Calculated properties

Crystal, Case, Method, Remark, Mean length of the stretching bonds [Å]
"hydroxylated α-cristobalite SiO₂(101) (single silanols, 4.9 OH/nm²)", "band of the symmetric N-C stretch of CH3 bonded to N (mixed with the rock of CH3 bonded to N; one mode per cell) at the reacting site after the step O-Hf(C5H5)(NMe2)2* → O-HfH(C5H5)(NMe2)* + MeN=CH2 (earlier: HfCp(NMe2)3 binds at O-H and loses NMe2 as HNMe2), cell covering 1.6 square nanometres", PBEsol, the product may have lower forms, 1.451